{"compound": "Ba2LaIrO6", "space_group": "C2/m", "method": "DFT-r2SCAN", "5d orbital population per Ir atom (occupied states)": 6.3, "normalized first moment of the occupied Ir 5d projected density of states about E_F [eV]": -4.61, "2p orbital population per O atom (occupied states)": 4.9, "normalized first moment of the occupied O 2p projected density of states about E_F [eV]": -3.47}
{"compound": "Ti5O9", "space_group": "No. 1", "method": "r2SCAN+U", "average atomic basin volume of titanium from Bader analysis [Å^3]": 7.4, "average atomic basin volume of oxygen from Bader analysis [Å^3]": 12.6}
{"compound": "CsCeHg2Br8", "space_group": "No. 2", "method": "r2SCAN+rVV10", "magnetic polarization J [T]": 0.027}
{"compound": "CaLa2Te4", "space_group": "No. 122", "method": "DFT-HSE06", "computed energy band gap [eV]": 1.83}
{"compound": "SrFeGa4", "space_group": "No. 51", "method": "DFT-r2SCAN", "net magnetization [Bohr magnetons per atom]": 0.00}
{"compound": "NaAlCr2O8", "space_group": "C2/m", "method": "DFT-r2SCAN", "computed smallest direct band-gap energy E_g,dir [eV]": 2.51}
{"compound": "Li2MnZr6Cl15", "space_group": "No. 139", "method": "DFT-r2SCAN", "formation energy per atom [eV per atom]": -1.93}
{"compound": "La2BiS", "space_group": "No. 166", "method": "r2SCAN+rVV10", "reflectivity at 450 nm [%]": 34, "reflectivity at 550 nm [%]": 35, "reflectivity at 633 nm [%]": 27, "reflectivity at 650 nm [%]": 27}